{"formula": "FeNaO6I", "sg": "P312, No. 149", "case": "(11-20) surface plane, film 10.0 angstroms in thickness", "xc": "HISS", "total magnetic moment per atom [μB per atom]": 0.33}